Simulation summary

| crystal | space group | system | method | electron affinity χ [eV] |
|---|---|---|---|---|
| AlSiCN | P3m1 | (11-20) surface, ending in AlSiCN over AlSiCN, from the bulk band edges | r2SCAN | 1.90 |
| YCo(CN)6 | P63/mmc | (11-20) surface, ending in 2 C over 2 N and YCoC2N2, from the bulk band edges | r2SCAN | 1.94 |
| argyrodite Ag₇PS₆ | - | (111) slab, S (out of Ag₃S) termination above 3 Ag and Ag, from the bulk band edges | r2SCAN | 4.21 |
| orthorhombic cesium tetrabromozincate | #62 | (100) slab, Cs termination above 2 Br, Br, Zn and Cs, from the bulk band edges | r2SCAN+rVV10 | 2.11 |
| tetragonal La₃Ta₂N₅Se₂ | #139 | (110) slab, half a layer of N termination above La₃Ta₂NSe₂, from the bulk band edges | r2SCAN | 4.44 |
| monoclinic Na₂VO(P₂O₇) | #14 | (010) slab, O termination above Na, from the bulk band edges | HSE06 | 2.65 |
| rock-salt lanthanum nitride | #225 | (210) slab, LaN termination above LaN, from the bulk band edges | HSE06 | 2.26 |
| BiTiTaO6 | P-31c | (10-10) surface, ending in half a plane of Bi2O4 over TiTa, from the bulk band edges | HSE06 | 2.97 |